Computed values

| Crystal | System | Theory | Remark | Result |
|---|---|---|---|---|
| polar orthorhombic (Pca21) ZrO2 with Lu on 12.5% of the cation sites and Nb on 12.5% of the cation sites | stress-free, one quasi-random Zr24Lu4Nb4O64 cell, uniform polarization reversal with the polar and spacer layers swapping roles | r2SCAN+rVV10 | another path to the same state is lower | volume per cation site (at the transition state) 36.44 Å³; theoretical band gap (at the transition state) 3.92 eV |
| polar orthorhombic (Pca21) Hf0.5Zr0.5O2 with Mg on 6.25% of the cation sites and compensating vacancies on 3.12% of the O sites | stress-free, one quasi-random Hf15Zr15Mg2O62 cell | r2SCAN+rVV10 | - | volume per cation site 33.43 Å³; mean polar displacement of the anions from their fluorite sites 0.244 Å |
| antipolar o-Hf0.5Zr0.5O2 (Pbca) with Ge substituted at 18.8% of the cation sites | stress-free, Hf13Zr13Ge6O64 SQS supercell, one configuration | r2SCAN+rVV10 | - | volume per cation site 32.51 Å³ |
| orthorhombic Pca2_1 ZrO2 with Gd and Sc on 3.12% and 3.12% of the cation sites and compensating V_O on 1.56% of the O sites | no applied stress, one quasirandom Zr30GdScO63 supercell, lowest-energy route found for polarity inversion of 32 f.u., path unconstrained | r2SCAN+rVV10 | 4f levels left out | volume per cation site (at the transition state) 34.11 Å³; theoretical band gap (at the transition state) 4.10 eV |
| rock-salt AlN co-doped with 8.33 at.% Ca and 8.33 at.% Ge (cation basis) | stress-free, Al40Ca4Ge4N48 SQS supercell, one configuration | r2SCAN+rVV10 | - | volume per cation site 17.54 Å³ |
| vacancy-compensated Y-doped Pca2₁ ZrO2 (Y on 12.5% of cation sites, vacancies on 3.12% of O sites) with the dopants filling adjacent cation planes normal to b in turn | no applied stress, Zr28Y4O62 supercell, polarity inversion in 32 f.u. via the lowest-energy unconstrained route found | r2SCAN+rVV10 | the polar phase is strongly distorted | volume per cation site (at the transition state) 34.32 Å³; theoretical band gap (at the transition state) 4.34 eV |
| tetragonal (P42/nmc) ZrO2 with Ti on 6.25% of the cation sites | clamped to the polar phase's (001) plane at -3% biaxial strain, in its own lowest orientation, one quasi-random Zr30Ti2O64 cell | r2SCAN+rVV10 | - | volume per cation site 32.87 Å³; mean in-plane stress (positive if tensile) -8.7 GPa |
| rock-salt GaN co-doped with 4.17 at.% Ca and 4.17 at.% Hf (cation basis) | stress-free, Ga44Ca2Hf2N48 SQS supercell, one configuration | r2SCAN+rVV10 | - | volume per cation site 19.32 Å³ |
| ZrO2 (polar orthorhombic, No. 29) doped with Lu and Nb on 6.25% and 6.25% of the cation sites respectively | zero external stress, one special quasi-random Zr28Lu2Nb2O64 cell, domain-wall-free switching with interchange of the spacer and polar layers | r2SCAN+rVV10 | the band's highest image may be no saddle; another path to the same state is lower | volume per cation site (at the transition state) 36.75 Å³; theoretical band gap (at the transition state) 4.02 eV |
| antipolar orthorhombic (Pbca) HfO2 with Ti on 6.25% of the cation sites | clamped to the polar phase's (111) plane at +1% biaxial strain, in its own lowest orientation, one quasi-random Hf30Ti2O64 cell | r2SCAN+rVV10 | - | volume per cation site 33.06 Å³; mean in-plane stress (positive if tensile) 5.3 GPa |
| Hf0.5Zr0.5O2:Sn (Pca2₁, Sn on 6.25% of cation sites) | (001) film, 0% biaxial strain, one Hf15Zr15Sn2O64 SQS | r2SCAN+rVV10 | - | volume per cation site 33.51 Å³; mean polar displacement of the anions from their fluorite sites 0.281 Å; mean in-plane stress (positive if tensile) 0.0 GPa |
| antipolar o-HfO2 (Pbca) containing 12.5% Y and 6.25% Si on a cation basis plus compensating V_O on 3.12% of the O sublattice | stress-free, Hf26Y4Si2O62 SQS supercell, one configuration | r2SCAN+rVV10 | - | volume per cation site 33.40 Å³ |
| wz-Ga0.75Sc0.25N with a cation-site B concentration of 4.17% | cell relaxed to zero stress, single Ga34Sc12B2N48 SQS, all units switched together via the layered hexagonal phase | r2SCAN+rVV10 | - | volume per cation site (at the transition state) 22.89 Å³; c/a ratio (at the transition state) 1.391; theoretical band gap (at the transition state) 2.01 eV |
| Si-substituted wurtzite AlN (cation-site fraction 18.8%) with compensating cation vacancies (cation-site fraction 6.25%) | stress-free, Al36Si9N48 SQS supercell, one configuration | r2SCAN+rVV10 | - | volume per cation site 20.23 Å³; c/a ratio 1.607; mean internal parameter u 0.3827 |
| wz-GaN with a cation-site Sc concentration of 45.8% | no applied stress, one quasirandom Ga26Sc22N48 supercell, lowest-energy route found for polarity inversion of 48 f.u., path unconstrained | r2SCAN+rVV10 | - | volume per cation site (at the transition state) 25.18 Å³; c/a ratio (at the transition state) 1.481; theoretical band gap (at the transition state) 2.57 eV |
| polar Pca2₁ phase of ZrO2 with 6.25 cat.% La and compensating vacancies on 1.56% of O sites | stress-free, single Zr30La2O63 special quasirandom structure, collective polarization reversal through the nonpolar tetragonal intermediate | r2SCAN+rVV10 | - | volume per cation site (at the transition state) 34.64 Å³; theoretical band gap (at the transition state) 3.86 eV |